compound	space group	functional	ΔH_mix relative to Cs2CaZn2S4 (C2/m) and Cs2CaZn2Se4 (C2/m) [meV/atom]
monoclinic Ca1 Cs2 S2 Se2 Zn2	C2/m, #12	r²SCAN+SOC	12.16